First-principles data

TaNbN (Cm, No. 8); MS2; DOS within ~0.4 eV of E_F 0.388 states/eV per atom
RuRhCo (P3m1, No. 156), Zn_Rh center, 1 in 9; PBEsol; DOS within ~0.4 eV of E_F 1.313 states/eV per atom; degree of spin polarisation around E_F -8.37 %; highest spin magnetic moment among all atomic sites 1.448 Bohr magnetons
Ti4C3Ge (P63/mmc, No. 194), Hf_Ti center (6-fold site), 12.5% Hf; r2SCAN; DOS within ~0.4 eV of E_F 0.273 states/eV per atom
SrGe2P2 (R-3m, No. 166); r2SCAN+rVV10; DOS within ~0.4 eV of E_F 0.086 states/eV per atom
Sr2CdAl7 (P-4m2, No. 115); PBEsol; DOS within ~0.4 eV of E_F 0.248 states/eV per atom
rock-salt ScS, Te_S center, 1 in 16; r2SCAN; DOS within ~0.4 eV of E_F 0.542 states/eV per atom
IrNi14Ga (Amm2), neutral Ni vacancy (site 6 of 7), 48-atom cell; PBEsol; DOS within ~0.4 eV of E_F 1.503 states/eV per atom; degree of spin polarisation around E_F -48.57 %; net spin magnetic moment per cell 22.84 Bohr magnetons; highest spin magnetic moment among all atomic sites 0.696 Bohr magnetons
IrSn (P-3m1, No. 164), Ni_Sn center, 1 in 18; PBEsol; DOS within ~0.4 eV of E_F 0.565 states/eV per atom
MnRhAsO (P4/nmm, No. 129); LDA; DOS within ~0.4 eV of E_F 0.378 states/eV per atom; highest spin magnetic moment among all atomic sites 3.995 Bohr magnetons
Mo3Ir2Ni (Amm2, No. 38); r2SCAN; DOS within ~0.4 eV of E_F 0.802 states/eV per atom
NiHg4 (Im-3m, No. 229); HISS; DOS within ~0.4 eV of E_F 0.225 states/eV per atom
Sn2Ge5 (P-1, No. 2); r2SCAN+D3(BJ)+SOC; DOS within ~0.4 eV of E_F 0.057 states/eV per atom
ZrNbRu2 (P4/mmm, No. 123), Mo_Zr center, 1 in 8; HSE06; DOS within ~0.4 eV of E_F 0.344 states/eV per atom
Ag2Sc2CdInAl2 (Cmmm, No. 65); PBEsol; DOS within ~0.4 eV of E_F 0.620 states/eV per atom; energy of mixing ΔE_mix (reference states: AgScInAl and AgScCdAl, both in space group Pmmm) 1.300 meV atom⁻¹
Mn2VCo4Ga (Amm2); r2SCAN (remark: doubtful); DOS within ~0.4 eV of E_F 0.394 states/eV per atom; degree of spin polarisation around E_F 51.78 %; highest spin magnetic moment among all atomic sites 3.377 Bohr magnetons; energy of mixing ΔE_mix (reference states: Mn3Co4Ga and V3Co4Ga, both in space group I4/mmm) -66.87 meV atom⁻¹
Ba3SrAu4Sn2 (C2, No. 5); LDA; DOS within ~0.4 eV of E_F 0.413 states/eV per atom